At the HSE06 level, Cu substituting for Mg in Y2MgTe4 (space group #141) (1 in 4) (remark: doubtful: it includes the strain energy of another functional's geometry) shows an energy of substitution of 2.63 eV. At the r2SCAN level, Ga substituting for Ti in SnTiS4 (space group #82) (1 in 5) shows an energy of substitution of 3.03 eV. At the LDA level, Y substituting for La in fergusonite LaNbO4 (space group C2/c) (1 in 4) (remark: doubtful: it includes the strain energy of another functional's geometry) shows an energy of substitution of -0.20 eV. At the BEEF-vdW level, Ir substituting for Pt in L1₂-ordered AgPt3 (1 in 24) (remark: doubtful: it includes the strain energy of another functional's geometry) shows an energy of substitution of 0.70 eV. At the r2SCAN level, As substituting for Se in MgSe (space group #136) (1 in 16) shows an energy of substitution of 2.92 eV. According to r2SCAN, Nb substituting for Ta in PtSnTaS6 (space group #1) (1 in 4) (remark: doubtful: it includes the strain energy of another functional's geometry) has an energy of substitution of -0.50 eV. At the HSE06+D3(BJ) level, S substituting for Se (site 1 of 4) in In3GaSe4 (space group P-6m2) (1 in 24) (remark: doubtful: it includes the strain energy of another functional's geometry) shows an energy of substitution of -0.15 eV. According to MACE-MPA-0 (machine-learned potential), Au substituting for Pd in Sc3Pd2Al3Si (space group P31m) (1 in 12) has an energy of substitution of 0.14 eV. At the PBEsol level, Ge substituting for Si (site 4 of 6) in Si11C (space group P-4m2) (1 in 44) shows an energy of substitution of 0.09 eV. At the WC level, Cd substituting for Fe in MgFe2O4 (space group P2/m) (1 in 8) (remark: doubtful: it includes the strain energy of another functional's geometry) shows an energy of substitution of 1.95 eV. According to LDA, Bi substituting for Hf in HfBaS3 (space group #65) (1 in 6) (remark: doubtful: it includes the strain energy of another functional's geometry) has an energy of substitution of 5.56 eV. At the LDA level, In substituting for Ge in GeO2 (space group #62) (1 in 8) (remark: doubtful: it includes the strain energy of another functional's geometry) shows an energy of substitution of 3.04 eV. At the PBEsol level, Bi substituting for Ge in a sheet of TaGeTe4 (1 in 6) shows an energy of substitution of 0.56 eV. According to BEEF-vdW, Hf substituting for Ta (3-fold site) in AlTa3C2 MAX phase (1 in 24) (remark: doubtful: it includes the strain energy of another functional's geometry) has an energy of substitution of -0.37 eV. According to HSE06, Bi substituting for Sb in Al5AsSb4 (space group #82) (1 in 16) has an energy of substitution of 0.56 eV. According to MACE-MPA-0 (machine-learned potential), Mn substituting for Ti (6-fold site) in Nb3Ti3Si4 (space group #38) (1 in 9) has an energy of substitution of 1.47 eV. At the r2SCAN level, Co substituting for Pt (site 1 of 3) in Ga3Pt4Sr2As (space group #21) (1 in 12) shows an energy of substitution of 1.73 eV. At the OFR2 level, a substitutional Y impurity in α-Cr (1 in 32) shows an energy of substitution of 3.78 eV. At the PBEsol level, Co substituting for Au (site 2 of 3) in La2Au4CuGa3 (space group P-4m2) (1 in 16) shows an energy of substitution of 1.01 eV. At the r2SCAN level, Nb substituting for vanadium in C15 V2Ta (space group #227) (1 in 16) shows an energy of substitution of 0.35 eV. According to r2SCAN, As substituting for Se (next to 1 Rh and 2 Sb) in a sheet of RhSbSe4 (1 in 24) has an energy of substitution of 1.45 eV. At the TM level, Mo substituting for Pd (site 1 of 4) in keithconnite (Pd20Te7) (1 in 20) (remark: doubtful: it includes the strain energy of another functional's geometry) shows an energy of substitution of 1.57 eV. At the PET-OMat-S (machine-learned potential) level, Zn substituting for Al in Al2Sc6CO (space group #225) (1 in 8) shows an energy of substitution of 0.41 eV. According to PBEsol, P substituting for O (site 1 of 4) in Ru3Ba4O10 (space group #64) (1 in 20) (remark: doubtful) has an energy of substitution of 3.91 eV.